Calculated properties

formula  symmetry  case  functional  result  measured
indium monosulfide  R3m  -  DFT-r2SCAN  density 4.92 g/cm³; cohesive energy 3.28 eV/atom  InS (Pnnm): density = 5.18 g/cm³
Nb₂NiTe₆  C2/m  -  r²SCAN+rVV10  computed band gap 0.0 eV  -
CaCo5O10  C2/c  -  r²SCAN+U  bulk modulus 68 GPa  -
D03 Fe3Co  Fm-3m  (100) surface  DFT-r2SCAN  surface energy 2.7 J/m²  -
YGeSbTe₄  Cm  -  r²SCAN+rVV10  lattice thermal conductivity in its best direction at 300 K by the Boltzmann equation in r2SCAN 2.59 W/(m K)  -
Au₂SnSb  P4/mmm  -  DFT-r2SCAN  density 11.40 g/cm³; energy above competing phases 30 meV/atom; cohesive energy 3.22 eV/atom; states at Fermi level 0.44 per eV per atom  -
Be3BN  R-3m  -  DFT-PBEsol  formation energy -0.3 eV per atom  -
BiF3  R-3c  -  DFT-r2SCAN  density-of-states mass of the electrons 1.57 mₑ; density-of-states mass of the holes 0.30 mₑ; electrons' least distance to the next band, among the states near their edge 0.00 eV; electron mass in the lightest direction 0.59 mₑ; electron mass in the heaviest direction 0.66 mₑ; distance from the electrons' edge to the other spin's 0.00 eV  -